r²SCAN gives ZnAl3 (space group #221) a shear modulus G of 34 GPa and a Young's modulus E of 90 GPa.
r²SCAN gives Sr2RhO4 (space group #139) a formation energy from the elements of -2.2 eV per atom.
linear response in r2SCAN gives ThPtGa (space group #189) an electron-phonon mass enhancement parameter λ at the r2SCAN level of 0.34.
r2SCAN+rVV10 gives SiSe (space group #62) a ρ of 4.03 g/cm3, an energy relative to competing phases of 405 meV atom⁻¹ and an atomization energy per atom of 3.73 eV per atom.
optB86b-vdW predicts that ilmenite-type MgGeO3 has a magnetic moment of 0.0 μB/atom.
r²SCAN predicts that CuInTeS (space group #24) has a ρ of 5.50 g/cm3, an energy relative to competing phases of 49 meV atom⁻¹ and an atomization energy per atom of 3.33 eV per atom.
r²SCAN gives rock salt GdBi a V/N of 32 Å3/atom.
isotropic Eliashberg theory in r2SCAN predicts that Ag3Ga (space group #187) has a Tc (isotropic Migdal–Eliashberg) of 0.0 K.
r²SCAN predicts that NaAg4Ga2 (space group #139) has a magnetic moment of 0.0 μB/atom.
r²SCAN gives Ca2Co4Ge3P (space group P4mm) a V/N of 15 Å3/atom.
r²SCAN gives a (1 0 1)-oriented surface of CaAg10Zn2 (space group #69) a work function of 3.9 eV.
the bands' velocities (r2SCAN, with PBEsol's spin-orbit correction) predicts that Pt2Au (space group #164) has a plasma frequency (r2SCAN, with any SOC correction) of 6.07 eV.